compound & space group & functional & shear elastic modulus [GPa] & Young's modulus E [GPa] \\
\hline
Li$_{2}$CdGeSe$_{4}$ & #82 & r2SCAN & 15 & 39 \\
intermetallic Ti$_{3}$MoGa$_{2}$ & #65 & r2SCAN & 73 & 188 \\
HgGeTe & #62 & r2SCAN+rVV10 & 17 & 44 \\
cesium selenide (Cs$_{2}$Se) & #62 & r2SCAN & 5 & 14 \\
nickel palladium germanide NiPdGe & #129 & r2SCAN & 58 & 157 \\
CeRuB2 & Pnma & r2SCAN & 91 & 236 \\
Ca$_{2}$Mg$_{2}$As$_{2}$O & #139 & r2SCAN+rVV10 & 56 & 134 \\
pyrochlore yttrium hafnate & #227 & r2SCAN & 103 & 260 \\
beta-platinum dioxide & #58 & r2SCAN & 99 & 261 \\
TiGeSi & #63 & r2SCAN & 93 & 223 \\
intermetallic CrCoIr$_{2}$ & #59 & PBEsol & 175 & 449 \\
CuVAs2S6 & P1 & r2SCAN+rVV10 & 28 & 69 \\